* tetragonal Pt$_{2}$FeV in P4/mmm: r2SCAN shear modulus of elasticity 120 GPa, Young's modulus of elasticity 309 GPa
* HgSn7S8 in Pmc21: r2SCAN+rVV10 V/N 24.9 Å^3/atom